First-principles data

Crystal, Space group, System, Method, Formation energy [eV per atom]
PbGe3O8, P-3m1, -, r2SCAN+rVV10, -1.61
Pd2NiTa, I4/mmm, -, r2SCAN, -0.39
V2F9, Cc, -, r2SCAN+U+rVV10, -2.85
Hg3MgS4, I-42m, -, r2SCAN, -0.56
SnSiS4, I-4, -, r2SCAN, -0.59
VCuO3, P-1, -, r2SCAN+U, -1.78
Cs2Ge2SiO7, C2, -, r2SCAN+rVV10, -2.19
Sn2InCd4Li8SbTe16, Pm, no spin, r2SCAN+rVV10, -0.58
Ti31TmC32, Cm, -, r2SCAN, -0.89
Tb15P14, I4/m, -, r2SCAN, -1.82
Lu4Na2Si8PN17, P1, -, r2SCAN, -1.40
Ac2SbAs, R-3m, -, r2SCAN+rVV10, -1.62
InScN2, I4_1/amd, -, r2SCAN, -1.00
GaBe4Rh, F-43m, -, r2SCAN, -0.42
WNaO3F, Cmc2_1, -, r2SCAN, -2.55
WNb4Sb4O19, Cc, -, r2SCAN, -2.30